DFT results

At the PBEsol on HSE06 geometries level, Hf on Al's site next to Li on Al's site in wurtzite AlN (space group P63mc) (charge 0, spin 1/2, about C1 symmetry, nucleus: Li with 4 N at 1.92 to 2.26 Å, part of the defect, 2.26 Å from the atom with the most spin) shows an isotropic ⁷Li hyperfine coupling a of -5.86 MHz, an axial ⁷Li hyperfine coupling b (A∥ = a + 2b) of 2.67 MHz, a quadrupole coupling eQVzz/h of ⁷Li of -0.26 MHz and a net spin on the atom (in its Voronoi cell) of 0.029 electrons. At the DFT-HSE06 level, lithium incorporated on the gallium sublattice next to germanium incorporated on the gallium sublattice in alpha-GaN (charge 0, spin 1/2, about Cs symmetry, nucleus: Li with 3 N at 1.95 to 2.01 Å, part of the defect, 2.43 Å from the atom with the most spin) shows an isotropic ⁷Li hyperfine coupling a of -5.58 MHz, an axial ⁷Li hyperfine coupling b (A∥ = a + 2b) of 2.63 MHz, a quadrupole coupling eQVzz/h of ⁷Li of -0.38 MHz, a field-gradient asymmetry η of 0.32, a net spin on the atom (in its Voronoi cell) of 0.022 electrons and a net s spin on the atom (in its PAW sphere) of -0.001 electrons. According to DD-PBE0 on HSE06 geometries, lithium incorporated on the gallium sublattice next to indium incorporated on the gallium sublattice in monoclinic Ga2O3 (charge -1, spin 1/2, on the Ga site with 4 O at a mean 1.84 Å and the Ga site with 6 O at a mean 2.00 Å, about C1 symmetry, nucleus: Li with 4 O at 1.83 to 2.00 Å, part of the defect, 2.0 Å from the atom with the most spin) has an isotropic ⁷Li hyperfine coupling a of -2.66 MHz, an axial ⁷Li hyperfine coupling b (A∥ = a + 2b) of 3.07 MHz, a quadrupole coupling eQVzz/h of ⁷Li of -0.22 MHz and a net spin on the atom (in its Voronoi cell) of -0.001 electrons. According to PBEsol on HSE06 geometries, lithium in an interstitial position next to a zinc substitutional in diamond cubic Si (charge 0, spin 1/2, about C1 symmetry, nucleus: Li with 1 Zn at 2.38 Å and 9 Si at 2.49 to 2.84 Å, part of the defect, 2.68 Å from the atom with the most spin) (remark: probably depends on the cell's size) has an isotropic ⁷Li hyperfine coupling a of -0.79 MHz, an axial ⁷Li hyperfine coupling b (A∥ = a + 2b) of -0.31 MHz, a quadrupole coupling eQVzz/h of ⁷Li of 0.06 MHz and a net spin on the atom (in its Voronoi cell) of 0.011 electrons. According to DFT-HSE06, lithium incorporated on the zinc sublattice next to silver incorporated on the zinc sublattice in wurtzite ZnO (space group P63mc) (charge -1, spin 1/2, about Cs symmetry, nucleus: Li with 4 O at 1.92 to 2.09 Å, part of the defect, 2.87 Å from the atom with the most spin) has an isotropic ⁷Li hyperfine coupling a of -1.25 MHz, an axial ⁷Li hyperfine coupling b (A∥ = a + 2b) of 1.05 MHz, a quadrupole coupling eQVzz/h of ⁷Li of -0.10 MHz and a net spin on the atom (in its Voronoi cell) of 0.002 electrons. At the DFT-HSE06 level, magnesium incorporated on the zinc sublattice next to lithium incorporated on the zinc sublattice in ZnGaInO4 (space group P2/m) (Ga and Zn ordered in rows, charge 0, spin 1/2, about C1 symmetry, nucleus: Li with 4 O at 1.94 to 2.03 Å, part of the defect, 2.03 Å from the atom with the most spin) shows an isotropic ⁷Li hyperfine coupling a of -2.93 MHz, an axial ⁷Li hyperfine coupling b (A∥ = a + 2b) of 2.53 MHz, a quadrupole coupling eQVzz/h of ⁷Li of -0.13 MHz, a net spin on the atom (in its Voronoi cell) of -0.005 electrons and a net p spin on the atom (in its PAW sphere) of -0.001 electrons. According to DD-PBE0 on HSE06 geometries, lithium in an interstitial position next to calcium incorporated on the hafnium sublattice in monoclinic HfO2 (charge 0, spin 1/2, about C1 symmetry, nucleus: Li with 4 O at 1.88 to 1.99 Å, 1 Ca at 2.34 Å and 1 Hf at 2.61 Å, part of the defect, 3.93 Å from the atom with the most spin) (remark: this charge is never the stable one) has an isotropic ⁷Li hyperfine coupling a of -0.12 MHz, an axial ⁷Li hyperfine coupling b (A∥ = a + 2b) of 0.36 MHz, a quadrupole coupling eQVzz/h of ⁷Li of -0.45 MHz and a net spin on the atom (in its Voronoi cell) of 0.000 electrons.